Calculated properties

At the r²SCAN+rVV10 with HSE06 band edges level, P63/m LaBr3(10-11)/F-43m GaAs(110), coincidence cell 3 shows a valence band offset ΔE_v (positive if lower in GaAs) of -2.54 eV and a conduction band offset ΔE_c (positive if lower in GaAs) of 0.555 eV.